Simulation summary

| formula | symmetry | system | functional | result |
|---|---|---|---|---|
| SrHI (strontium hydride iodide) | - | point defect S_I in a sheet, site fraction 1/8 | DFT (PBEsol) | calculated maximum gap around the Fermi energy 3.147 eV; calculated gap between the highest occupied and lowest unoccupied levels 0.351 eV |
| Rb2N3I | P4/mbm | Te substituting for I, 1 in 8 | HSE06 hybrid DFT | calculated maximum gap around the Fermi energy 2.968 eV; calculated gap between the highest occupied and lowest unoccupied levels 1.342 eV; net μ_spin per cell 1 μB |